Calculated properties

## hexagonal TiMoC$_2$ (P6$_3$/mmc)
DFT-PBEsol results
bulk resistivity at room temperature: 30.2 uOhm cm

## NaAcSb2Te (P4/nmm)
r2SCAN+rVV10, from the optical spectrum results
plasma frequency ω$_p$ of the free electrons: 5.15 eV

## Ca3Ga3TaSi2O14 (P321)
DFT-r2SCAN results
density ρ: 4.63 g cm⁻³
energy relative to competing phases: 4 meV atom⁻¹
cohesive energy: 6.03 eV/atom
measured: density 4.63 g/cm³ (langasite type, single crystal, 298 K)

## rhombohedral ZnGa$_2$GeO$_6$ (R3)
a calculation of effective masses (r2SCAN on HSE06's structure, without spin-orbit coupling) results
average effective mass of holes: 3.15 m_0
electron density-of-states effective mass: 0.25 m_0
minimum directional electron effective mass: 0.26 m_0
heaviest principal electron mass: 0.26 m_0
energy separation to the next conduction band at the CBM: 3.95 eV
m*$_{DOS}$,h: 5.51 m_0

## tetragonal LiPdBe$_2$ (P4/mmm)
DFT-r2SCAN results
volume: 11.4 A^3/atom

## CsNdNb2O7 (P4/mmm)
a symmetry test for polarity (on r2SCAN's structure) results
ideal polarisation reversal field: 0.0 MV/cm

## rhombohedral Tl$_3$(CO$_3$)F (R3m)
DFT-HSE06 results
calculated lowest direct bandgap: 3.29 eV

## AuReO4 (Cmcm)
DFT-r2SCAN results
density ρ: 7.34 g cm⁻³
energy relative to competing phases: 51 meV atom⁻¹
cohesive energy: 4.92 eV/atom

## monoclinic Li$_2$SnGeS$_4$ (Cm)
DFT-PBEsol results
density ρ: 3.39 g cm⁻³

## orthorhombic MgCdGeSe$_4$ (Pnma)
DFT-r2SCAN results
net spin moment: 0.00 μ_B/atom

## pyrochlore Lu$_2$Ge$_2$O$_7$
DFT-r2SCAN results
m$_h$* along the heaviest direction: 2.24 m_0
separation ΔE between the top valence band and the next lower band at the hole band edge: 0.21 eV
smallest vertical gap to the next band up among states near the conduction band edge: 1.51 eV
smallest energy separation to the next band among states near the valence band maximum: 0.00 eV
energy of the lowest opposite-spin conduction state above the conduction band minimum: 0.00 eV
depth of the highest opposite-spin valence state below the valence band maximum: 0.00 eV

## FeF2 (Pbca)
r2SCAN+U results
ΔE$_f$: -2.51 eV/atom
measured: FeF2 (tetragonal, P42/mnm): formation enthalpy -707.1 kJ/mol (298 K)

## trigonal ThBe$_2$H$_3$ (P$\bar{3}$m1)
DFT-r2SCAN results
density ρ: 7.12 g cm⁻³
cohesive energy: 3.58 eV/atom
DOS(E$_F$): 0.29 per eV per atom

## hexagonal TaNb$_2$GaB$_4$ (P$\bar{6}$m2)
DFT-PBEsol results
volume: 11.1 A^3/atom

## PdSe2 (Pa-3)
isotropic Eliashberg theory in PBEsol results
isotropic Migdal–Eliashberg critical temperature: 7.8 K

## cubic TiRh$_3$H (Pm$\bar{3}$m)
PBEsol with the coupling to phonons results
Sommerfeld coefficient: 5.74 mJ/(mol K²)